Computed values

formula; space group; case; functional; remark; Hf-177 isotropic HFCC [MHz]; ¹⁷⁷Hf anisotropic hyperfine parameter b (A∥ = a + 2b) [MHz]
HfO2; Pca21; Ti on Hf's site next to a vacancy of O, charge -2, spin 1, on the O site with 4 Hf at a mean 2.18 Å, about C1 symmetry, nucleus: Hf with 6 O at 2.03 to 2.23 Å, 3.72 Å from the atom with the most spin; hybrid DFT (HSE06); "hardly checked against measurements for such a metal; the electron may be partly the host's own; the isotropic part lacks core polarization"; 6.44; 0.68